| formula | symmetry | theory | volume [Å³/atom] |
|---|---|---|---|
| PdErGe | P-62m, no. 189 | PBE | 19 |
| Ca3Pt4Ga4 | I-43m | r2SCAN | 21 |
| MnTlSe2 | C2/m, no. 12 | r2SCAN | 28 |
| Cr2RbF6 | Fm-3m, no. 225 | r2SCAN | 14 |
| BeZnCuSe3 | C2221, no. 20 | PBE | 20 |
| HfLuSbO6 | P2/c, no. 13 | r2SCANh | 12 |
| Fe5CoO8 | Pmna, no. 53 | r2SCAN+U | 11 |
| ordered Ba0.5Sr0.5Ag2Se2 | P4/mmm, no. 123 | HSEsol | 23 |